First-principles data

Al₄Pt₄Ba₃ in Cmcm, orthorhombic by r²SCAN => averaged Ba self-IFC 51 N/m, averaged Pt self-IFC 99 N/m, averaged Al self-IFC 117 N/m
strontium lutetium oxide in Cmcm, orthorhombic by r²SCAN => averaged Sr self-IFC 136 N/m, averaged Lu self-IFC 247 N/m, averaged O self-IFC 154 N/m
Ti₇HfN₈ in Fm3̄m, cubic by r²SCAN => averaged Hf self-IFC 328 N/m, averaged Ti self-IFC 182 N/m, averaged N self-IFC 234 N/m
LiO₈ in P2/m, monoclinic by r2SCAN+rVV10 => averaged Li self-IFC 40 N/m, averaged O self-IFC 340 N/m
Bi₂SeS₂ in R3̄m, rhombohedral by r2SCAN+rVV10 => averaged Bi self-IFC 92 N/m, averaged Se self-IFC 70 N/m, averaged S self-IFC 77 N/m
Li₁₄P₂O₃N₆ in P3̄, trigonal by r²SCAN => averaged Li self-IFC 90 N/m, averaged P self-IFC 734 N/m, averaged O self-IFC 166 N/m, averaged N self-IFC 324 N/m
Ba₄Mn₃O₁₀B in Amm2, orthorhombic by r2SCAN+U => averaged Ba self-IFC 123 N/m, averaged Mn self-IFC 274 N/m, averaged B self-IFC 590 N/m, averaged O self-IFC 184 N/m
IrBiO₄ in C2/c, monoclinic by r²SCAN => averaged Bi self-IFC 177 N/m, averaged Ir self-IFC 604 N/m, averaged O self-IFC 202 N/m
CsTiCl3 in C2/m by r2SCAN+U+rVV10 => averaged Cs self-IFC 23 N/m, averaged Ti self-IFC 141 N/m, averaged Cl self-IFC 65 N/m
NaSr3Be3(BO3)3F4 in R3m by r²SCAN => averaged Na self-IFC 59 N/m, averaged Sr self-IFC 108 N/m, averaged Be self-IFC 294 N/m, averaged B self-IFC 651 N/m, averaged O self-IFC 363 N/m, averaged F self-IFC 103 N/m
Lu2GeO5 in Pnma by r²SCAN => averaged Lu self-IFC 231 N/m, averaged Ge self-IFC 510 N/m, averaged O self-IFC 228 N/m
Ba8SrSb6 in R-3 by r2SCAN+rVV10 => averaged Ba self-IFC 51 N/m, averaged Sr self-IFC 32 N/m, averaged Sb self-IFC 61 N/m
SnMg₆O₈ in Fm3̄m, cubic by r²SCAN => averaged Mg self-IFC 164 N/m, averaged Sn self-IFC 575 N/m, averaged O self-IFC 200 N/m
Li2Ga2GeS6 in Fdd2 by r²SCAN => averaged Li self-IFC 20 N/m, averaged Ga self-IFC 201 N/m, averaged Ge self-IFC 267 N/m, averaged S self-IFC 145 N/m
In₄AsP₃ in P4̄3m, cubic by r2SCAN+rVV10 => averaged In self-IFC 141 N/m, averaged As self-IFC 166 N/m, averaged P self-IFC 163 N/m
D019 Rh₃Mo by r²SCAN => averaged Mo self-IFC 196 N/m, averaged Rh self-IFC 209 N/m
Cu2ZnSnSeS3 in P1 by r²SCAN => averaged Cu self-IFC 61 N/m, averaged Zn self-IFC 101 N/m, averaged Sn self-IFC 197 N/m, averaged Se self-IFC 137 N/m, averaged S self-IFC 144 N/m
YbCaH₂Cl₂ in P4mm, tetragonal by r²SCAN => averaged Ca self-IFC 89 N/m, averaged Yb self-IFC 94 N/m, averaged H self-IFC 55 N/m, averaged Cl self-IFC 64 N/m
Al4SbAs3 in P-43m by r2SCAN+rVV10 => averaged Al self-IFC 153 N/m, averaged Sb self-IFC 180 N/m, averaged As self-IFC 165 N/m
Th2S3-type dititanium trioxide in Pnma, orthorhombic by r2SCAN+U => averaged Ti self-IFC 269 N/m, averaged O self-IFC 217 N/m
LiBa2AlS4 in P21/m by r2SCAN+rVV10 => averaged Li self-IFC 46 N/m, averaged Ba self-IFC 73 N/m, averaged Al self-IFC 210 N/m, averaged S self-IFC 108 N/m
barium yttrium oxide in Fd3̄m, cubic by r²SCAN => averaged Ba self-IFC 130 N/m, averaged Y self-IFC 221 N/m, averaged O self-IFC 138 N/m
rhombohedral LaOF in R-3m by r²SCAN => averaged La self-IFC 207 N/m, averaged O self-IFC 133 N/m, averaged F self-IFC 75 N/m
Mo₃BaSe₃ in P6₃/m, hexagonal by r²SCAN => averaged Ba self-IFC 47 N/m, averaged Mo self-IFC 272 N/m, averaged Se self-IFC 100 N/m